DFT results

formula & symmetry & theory & volume [Å³ per atom] \\
\hline
MnFe$_2$Pt$_2$Ni$_7$ & Pmmm & PBE & 12 \\